Calculations on Ge₂PtRuY in I4̄m2, tetragonal with r2SCAN yield a mean Y Bader volume of 15.5 Å^3, a mean Ru Bader volume of 18.5 Å^3, a mean Pt Bader volume of 21.4 Å^3 and a mean Ge Bader volume of 16.6 Å^3.
With r2SCAN, we obtain for Ni₅P₃Y in Cmcm, orthorhombic a real permittivity ε′ at 633 nm of 1.5 and an imaginary part of the dielectric constant at a wavelength of 633 nm of 19.
Calculations on MgTiV(PO4)3 in Cc with r2SCAN+U yield a closest P–O contact distance of 1.50 Å, a closest Ti–O contact distance of 1.87 Å, a closest V–O contact distance of 1.91 Å and a closest Mg–O contact distance of 2.12 Å.
Calculations on Cs₃La₂TbTe₆ in C2/m, monoclinic with r2SCAN+rVV10 shifted to the HSE06 gap yield a n(589 nm, E ⊥ ab) of 2.57, a refractive index n_b at 589 nm of 2.77 and an a-axis refractive index at 589 nm of 2.77.
With r2SCAN, we obtain for ordered ScMg₀.₅Zn₁.₅ in P4/mmm, tetragonal a Fermi-level DOS projected onto Sc 3d orbitals (per eV per Sc atom) of 1.04 and a Fermi-level DOS projected onto Zn 3d orbitals (per eV per Zn atom) of 0.012.
With r2SCAN, we obtain for Au₅GeMg in P4/mmm, tetragonal a Bader partial charge averaged over Mg sites of 1.65 e, a Bader partial charge averaged over Au sites of -0.44 e and a Bader partial charge averaged over Ge sites of 0.54 e.
Calculations on FeO₂₄P₆Sn₂V₃ in P1, triclinic with r2SCAN+U yield an electron effective mass m_e* at 8° to [101] of 9.4 mₑ and an electron effective mass m_e* at 20° from a of 46 mₑ.
With r2SCAN+rVV10, we obtain for C₄H₄O₄ in Pc, monoclinic a CBM effective mass of 3.40 mₑ.
With r2SCAN, we obtain for CuSnTi in P6₃/mmc, hexagonal a L* (CIELAB colour) of 71, a CIE a* of 3, a b* (CIELAB color) of -3 and a C* of 4.
Calculations on MgMnTe₂ in P4̄m2, tetragonal with r2SCAN+rVV10 yield a modulus of elasticity in shear of 12.5 GPa, a Young's modulus of elasticity of 33.9 GPa, a Poisson's coefficient ν of 0.36, a crystallographic density D_x of 4.32 g/cc, a bulk modulus under hydrostatic loading of 40.5 GPa and an A^U of 0.84.
Calculations on Ge2AsTe6 in C2/c with r2SCAN+rVV10 yield a N(E_F) with SOC of 0.41 per eV per atom.
Calculations on Li2MgCr3(SO4)6 in P1 with r2SCAN+U yield an E_above_hull of 41 meV per atom and a crystallographic density D_x of 2.85 g/cc.